Computed values

1. ZrAgAl (space group P-6m2): hybrid DFT (HSE06) lowest optical phonon at the zone centre (negative if imaginary) 110.2 cm⁻¹
2. CdZn3Se2Te2 (space group R3m): Stillinger-Weber (force field) lowest optical phonon at the zone centre (negative if imaginary) 44.38 cm⁻¹
3. TaPd (space group P4/nmm), +1.6% uniaxial deformation along [100], cell otherwise fixed: hybrid DFT (HSE06) lowest optical phonon at the zone centre (negative if imaginary) 133.7 cm⁻¹
4. VAsO5 (space group P4/nmm): HSE06+D3 (remark: doubtful: two programs disagree under rVV10) lowest optical phonon at the zone centre (negative if imaginary) -57.82 cm⁻¹